Calculated properties

CaO2 (C2/c) was studied in DFT-r2SCAN, where its shear modulus equals 56 GPa and its modulus of elasticity in tension equals 141 GPa. Within a search for surface states (r2SCAN), AlInO3 (R3c) is found to have a calculated intrusion of empty surface bands into the bulk gap of 0.44 eV, a calculated extension of filled surface states into the gap from the valence band edge of 0.30 eV and a calculated energy range of the band gap covered by surface states of 0.74 eV.